DFT results

1. GeNi<sub>2</sub>Sc (Cmcm): r2SCAN avg. Im ε<sub>inter</sub> for λ from 800 to 2500 nm 31